[r²SCAN] dicobalt nitride (Co₂N) (Pnnm): average QTAIM atomic volume of Co = 9.8 Å3, average QTAIM atomic volume of N = 8.0 Å3